Computed values

Ru at the Σ3 (112)[1-10] symmetric tilt grain boundary in fcc Ir, 1.38 solute atoms per nm²; r2SCAN meta-GGA (remark: this method missed its lab check; the solute's site lies off the boundary plane); lowest segregation energy E_seg,min with respect to the most stable solute site in bulk Ir (negative if bound) 0.02 eV
Cl diffusion along the coincidence interface of Ir(111) with two sheets of graphene, matched at 13:16 surface cells, rotated by 13.9°, graphene strained by -0.5% and -0.5%; RPBE+D4 (remark: the same calculation in r2SCAN missed its lab check; an idealized interface; its electronic state is unsure; its dispersion energy is unsure); segregation energy, E_seg, with respect to the most stable bulk site in Ir (negative for attraction) -4.48 eV
N diffusion along the coherent interface of Ir(111) with Ru(0001), 1:1 surface cells in registry, relative rotation 0°, ruthenium strained by 0.5% and 0.5%; DFT (PBEsol) (remark: the same calculation in r2SCAN missed its lab check; an idealized interface); segregation energy, E_seg, with respect to the most stable bulk site in Ir (negative for attraction) -0.79 eV